HSE06 gives the (010) surface plane of HfTiS4 (space group #65) (16.8 Å film) an ionization potential of 6.6 eV. LDA predicts that an ultrathin sheet of Ge3H (with Br for the outermost H) (remark: doubtful: the k-points may have missed a band edge, or a crossing of bands) has an ionization potential of 5.6 eV. PBEsol predicts that the (110) surface of CrTaO4 (space group I41md) (7.0 Å film) has an ionization potential of 6.0 eV. RPBE+D3(BJ) predicts that the (11-20) surface plane of HgZnTe2 (space group #156) (6.7 Å film) has an ionization potential of 5.2 eV. HSEsol predicts that the (11-20) surface plane of ScInN2 (space group #166) (9.9 Å film) has an ionization potential of 4.9 eV. PBEsol predicts that a thin film exposing the (100) face of SiO2 (about 10 Å thick, with S for the outermost O) has an ionization potential of 4.4 eV. HSE06@PBE gives the (001) surface plane of InI (space group #63) (9.3 Å film) an ionization potential of 5.6 eV. PBEsol predicts that the (110) surface of MgZnO2 (space group P4/mmm) (10.6 Å film) has an ionization potential of 4.6 eV. HSE06@PBE gives the (010) surface plane of SnGeO4 (space group #65) (13.3 Å film) an ionization potential of 8.8 eV. RPBE predicts that the (10-10) surface plane of MgLiP (space group #189) (17.0 Å film) has an ionization potential of 3.7 eV. revPBE predicts that the (110) surface plane of CaYAsS (space group #123) (8.5 Å film) has an ionization potential of 3.8 eV. r2SCAN gives the (010) surface plane of In3PAsSb (space group #8) (8.7 Å film) an ionization potential of 5.1 eV.